DFT results

Q: What does HSE06@PBE give for KLiTa2O6 in Amm2, #38?
A: The calculated bandgap is 4.25 eV.